CH2NCH2 adsorbed on Ir(111) by rev-vdW-DF2 → net Bader charge on the adsorbate -0.21 e, work function change on adsorption (one adsorbate per 1.03 nm²) -0.76 eV, highest harmonic wavenumber of the adsorbate 3043 cm-1
CH3CH2C(ads) on Co(0001) by rev-vdW-DF2 → net Bader charge on the adsorbate -0.41 e, work function change on adsorption (one adsorbate per 0.85 nm²) -0.52 eV, highest harmonic wavenumber of the adsorbate 3013 cm-1
atomic fluorine adsorbed on rhodium (111) with nitrogen preadsorbed at 6.0 atoms/nm², slab cell with a surface area of 1.01 nm² by rev-vdW-DF2 (remark: the layer has a lower arrangement that the search missed) → net Bader charge on the adsorbate -0.56 e, work function change on adsorption 0.39 eV, highest harmonic wavenumber of the adsorbate 483 cm-1
N adatom on a bare GaAs(110) slab, 0.74/nm² coverage by r²SCAN+rVV10 (remark: a bond of the surface opens) → net Bader charge on the adsorbate -1.47 e, vacuum level shift on adsorption -0.06 eV, magnitude of the adsorbate's Hirshfeld spin moment 0.22 μB
Mo(OH)Cl4(ads) on Mo(110) by rev-vdW-DF2 (remark: some starts fell apart, so it may be short-lived) → net Bader charge on the adsorbate -1.79 e, work function change on adsorption (one adsorbate per 1.12 nm²) 0.48 eV, highest harmonic wavenumber of the adsorbate 3541 cm-1
adsorbed CN on the Ru/Si-terminated (110) surface of CsCl-type RuSi by rev-vdW-DF2 → net Bader charge on the adsorbate -0.61 e, work function change on adsorption (one adsorbate per 0.97 nm²) 0.53 eV, highest harmonic wavenumber of the adsorbate 1938 cm-1
CF4 adsorbed on the hydroxylated monoclinic HfO2 (-111) surface (2.3 terminal OH/nm² and 2.3 bridging OH/nm²), coverage 0.76 × 10¹⁴ cm⁻², molecular state by r²SCAN+rVV10 → net Bader charge on the adsorbate -0.02 e, vacuum level shift on adsorption -0.16 eV
AlMe3 adsorbed on bare IrO2(110), coverage 0.83 × 10¹⁴ cm⁻², molecular state by r²SCAN+rVV10 (remark: the thin slab distorts; at best metastable, as a reacted form is lower in r2SCAN+rVV10) → net Bader charge on the adsorbate 0.42 e, work function change on adsorption -1.22 eV
Ru(C6H6)(chd) adsorbed on Ru(0001) precovered with 1.3 C6H6 per nm², 1.59 nm² cell, chd: 1,3-cyclohexadiene by rev-vdW-DF2 → net Bader charge on the adsorbate -0.31 e, work function change on adsorption -0.34 eV, highest harmonic wavenumber of the adsorbate 3097 cm-1
Hf(OEt)4 adsorbed on TiN(111), with a full layer of O in the places of the next N, coverage 0.68 × 10¹⁴ cm⁻², molecular state by r²SCAN+rVV10 (remark: an idealized termination; at best metastable, as a reacted form is lower in r2SCAN+rVV10; a bond of the surface opens) → net Bader charge on the adsorbate 0.25 e, work function change on adsorption -1.43 eV
SiCl4 on the bare 4H-SiC(11-20) surface, coverage 0.93 × 10¹⁴ cm⁻², molecular state by r²SCAN+rVV10 (remark: at best metastable, as a reacted form is lower in r2SCAN+rVV10) → net Bader charge on the adsorbate 0.00 e, vacuum level shift on adsorption -0.71 eV
cyclo[CCHCHCHCHCH] adsorbed on Si-terminated C49-TiSi2(021) (axes a < c < b) by rev-vdW-DF2 → net Bader charge on the adsorbate -0.71 e, work function change on adsorption (one adsorbate per 1.36 nm²) -0.54 eV, highest harmonic wavenumber of the adsorbate 3097 cm-1